Computed values

CCSD(T) with measured sublimation enthalpies run on reaction Mo(CH2CHCH2)Cp(CO)2(g) + 18 N2O(g) → Mo(s) + 10 CO2(g) + 5 H2(g) + 18 N2(g) finished: reaction enthalpy at 298 K = -55.22 eV